Computed values

francium iron fluoride (Fr3FeF6) [Fm-3m, #225] by r²SCAN+rVV10 (remark: doubtful) → effective mass of electrons 6.88 mₑ